At the HSE06 ΔSCF on r2SCAN+rVV10 geometries level, a C atom (bonded to 3 H and C) of intact adsorbed EtSH on hydroxyl-covered monoclinic HfO$_2$(001) with a bridging OH density of 7.6 × 10¹⁴ cm⁻² (coverage 0.95 per nm²) (remark: its lab check passed, but had no case like this) shows a C 1s core-level binding energy (CLBE, from the surface's pre-adsorption vacuum level, aligned to one measured peak) of 290.46 eV. At the HSE level, the (Be$_\text{Ga}$–Ca$_\text{Ga}$) defect complex in gallium(III) nitride (net spin 0 μB at charge 0 and 1 μB at charge -1) (remark: from an extrapolated curve; such values missed their lab check) shows a ΔE$_{rel}$ at q = 0, initial geometry q = -1 of 1.53 eV and a ΔE$_{rel}$ at q = -1, initial geometry q = 0 of 3.49 eV. At the HSE level, the (La$_\text{Zr}$–Ta$_\text{Zr}$) defect complex in baddeleyite (zirconium oxide) (in its lowest form at each charge) (remark: not checked against measurements) shows a relaxation volume of the defect with charge 0 of 9.5 Å³, a rate of change of formation energy with (001) in-plane biaxial tensile strain at charge 0 of -155 meV/% and a strain derivative of the defect formation energy under uniaxial tension along [100], charge state 0 of -55 meV/%. According to DD-PBE0 on HSE06 geometries, P on Ge's site next to interstitial O in zinc-blende SiGe (F-43m) (an ordered alloy, charge 0, spin 1/2, about Cs symmetry, nucleus: Si with 4 Ge at 2.40 to 2.41 Å, 5.99 Å from the atom with the most spin, mean of 2 alike) (remark: this charge is never the stable one; probably depends on the cell's size; sensitive to the k-mesh) has a Voronoi atomic spin population ρ of 0.014 electrons. According to ωB97M-V/SMD//B3LYP-D4, acid-hydrolytic Ge-H bond rupture in the Ge(SiH$_3$)$_3$-H cluster of SiGe with H$_3$O⁺ in water (3 further explicit waters, etchant at 1 mol/L, direct path with no adduct) (remark: this method missed its lab check; the change with temperature is unreliable; ωB97M-V's barriers for Ge and SiGe are far above those from measured etch rates) has an overall free-energy barrier ΔG‡ (80 °C, largest climb from the reactants or any earlier minimum) of 160.2 kJ mol⁻¹, a base-10 logarithm of the per-bond Eyring rate in s⁻¹ at 80 °C and an etchant concentration of 1 mol L⁻¹ of -10.8, an overall free-energy barrier ΔG‡ (160 °C, largest climb from the reactants or any earlier minimum) of 173.3 kJ mol⁻¹ and a base-10 logarithm of the per-bond Eyring rate in s⁻¹ at 160 °C and an etchant concentration of 1 mol L⁻¹ of -7.9. According to ωB97M-V/SMD//B3LYP-D4 with no outer waters, [Ce(CHO$_2$)(H$_2$O)$_7$]2+ (solvent: water) (dodecahedral, doublet, ligand bound by 1 carboxyl O; ligand, in any protonation state: formate) has a HOMO eigenvalue of -9.150 eV, an E(LUMO) (may correspond to a diffuse state) of 0.251 eV, a gas-to-solution transfer energy (continuum solvent model) of -1014.8 kJ mol⁻¹ and a μ (center-of-mass origin) of 21.28 D. At the HSE06 on r2SCAN geometries level, an O vacancy with one H 3.0 Å away (charge 0; as H on metal; the missing O was bonded to 2 In, 1 Ga and 1 Zn; the metals nearest to the vacant site are In at 1.9 Å, In at 2.0 Å, In at 2.6 Å, In at 2.9 Å and In at 3.4 Å) in a-In–Ga–Zn–O with cation ratio In:Ga:Zn = 2:3:1 (remark: not checked against measurements; a learned potential made the glass; the structure isn't a minimum in HSE06; this form is never the stable one in HSE06) shows a standard deviation of the full EPR spectrum due to In, Ga and H hyperfine splittings of 230.2 mT, a second-moment width √M$_2$ of the full In, Ga and H ESR hyperfine envelope omitting the nucleus with the largest share of M$_2$ of 98.0 mT and a spin delocalization (participation ratio, fraction of the ~170-atom cell) of 0.048. At the HSE06 ΔSCF on r2SCAN+rVV10 geometries level, a Hf atom (bonded to 4 Cl, and to N of the surface) of intact adsorbed HfCl4 on amorphous Si$_3$N$_4$ terminated with 4.3 F and 4.3 NH per nm² (coverage 0.86 per nm²) (remark: its lab check passed, but had no case like this; one small patch, and a learned potential made the glass; the surface is metastable, as it has a lower form; its calibration, in a metal, may not carry over; less sure for a transition metal in a compound) shows a Hf 4f7/2 core-level binding energy (CLBE, from the surface's pre-adsorption vacuum level, aligned to one measured peak) of 22.31 eV. According to r2SCAN+rVV10, Mg/Ta-codoped HfO$_2$ in the antipolar Pbca phase, 6.25 cation% Mg and 12.5 cation% Ta (stress-free, one quasi-random Hf26Ta4Mg2O64 cell) (remark: not checked against measurements) has a calculated energy band gap (counting any defect levels) of 3.67 eV. At the transition-state theory on RPBE//r2SCAN+rVV10 level, the etch step (*Ge)2(*GeH)Ge(SH) + H2O(g) → (*Ge)2Ge(OH)(SH) + *GeH2 (H2O breaking the Ge-Ge dimer bond) on germanium (100)-(2×1) whose dimers each hold one SH and one hydrogen, with all SH on the same side of the row (at a site where one Ge atom starts bonded to S at 2.26, Ge at 2.45, Ge at 2.46, Ge at 2.50 Å, 1.28 nm² cell) (remark: r2SCAN+rVV10 missed its lab check on barriers) shows a log10 of the reaction rate per free site (s⁻¹) from the gas at 1 Torr and 25 °C of -22.4, a log10 of the reaction rate per free site (s⁻¹) from the gas at 1 Torr and 250 °C of -12.0 and a log10 of the reaction rate per free site (s⁻¹) from the gas at 1 Torr and 600 °C of -6.3. According to r2SCAN + T-matrix and Boltzmann transport, the point defect As$_\text{i}$ in wurtzite beryllia (#186) (charge +3, no free-carrier scattering, 1e20 defects/cm³) (remark: this method missed its lab check on dopants that give free carriers; the defect's scattering is probably a little low) has a 300 K lattice thermal conductivity k$_{⊥c}$ of 90.1 W/mK and a κ$_{ph}$(300 K) along c of 92.1 W/mK. According to ωB97X-D3(BJ), the reactant complex of the gas-phase abstraction ScCp2Cl + SiH3 → ScCp2 + SiH3Cl (doublet) has an interatomic distance R(Sc-Cl) for the bond cleaved during the reaction of 2.46 Å, a bond order (Mayer) of the Sc–Cl bond broken on going from reactants to products of 0.73, a distance between the Si and Cl atoms that become bonded in the reaction of 2.62 Å and a Mayer bond order of the Si–Cl bond formed in the reaction of 0.35. At the r2SCAN on HSE06 geometries level, the point defect S$_\text{C}$ in 4H-silicon carbide (#186) (4H polytype, charge +1, spin 1/2, on the hexagonal site of C, about Cs symmetry, nucleus: Si with 4 C at 1.87 to 1.89 Å, 3.12 Å from the atom with the most spin, mean of 2 alike) shows a Voronoi atomic spin population ρ of 0.015 electrons. According to HSE06 on r2SCAN geometries, an O atom (bonded to 4 In; to 3 In without the defect; 3.73 Å from the defect) at an O vacancy with one H 3.7 Å away (charge -1; as H on metal; the missing O was bonded to 2 In and 1 Ga; the metals nearest to the vacant site are In at 2.0 Å, In at 2.0 Å, In at 3.4 Å, In at 3.4 Å and In at 3.5 Å) in amorphous indium-gallium oxide (3:1 In:Ga) (remark: such values missed their lab check; a learned potential made the glass; metals trap two of the electrons, and in HSE06 such forms are almost never as stable as charge +1) has an oxygen-17 quadrupolar coupling C_Q of -1.37 MHz. At the HSE06 on r2SCAN geometries level, an O atom (bonded to 3 In; 3.95 Å from the defect) at an O vacancy (charge +2; the missing O was bonded to 3 In; nearest metals In at 2.3 Å, In at 2.4 Å, In at 3.3 Å, In at 3.4 Å and In at 4.0 Å) in In$_2$O$_3$ (amorphous) (remark: such values missed their lab check; a learned potential made the glass; includes a lasting rearrangement of the glass) shows an oxygen-17 quadrupolar coupling C_Q of 5.82 MHz. At the r2SCAN ΔSCF level, a Hf atom (bonded to 5 O at 2.01 to 2.20 Å and 1 Ti at 3.43 Å; 2.5 Å from the defect's centre; 2.8 Å into the orthorhombic Hf0.5Zr0.5O2 from the electrode's outer plane that the polarization points away from) at an O vacancy (1.4 Å outside the electrode's outer plane that the polarization points away from) in a stack of orthorhombic Hf0.5Zr0.5O2 between TiN(111) electrodes (remark: atoms' shifts narrowly missed their lab check; one small model of the interface; the stack's own moments are left out; a final state screened by an electron from the metal, up to 1 eV under the poorly screened one; the oxide's binding energies are probably too high) shows a Hf 4f binding-energy shift from gaseous HfF$_4$ (Fermi-level reference for the solid, vacuum-level reference for the gas) of -8.99 eV.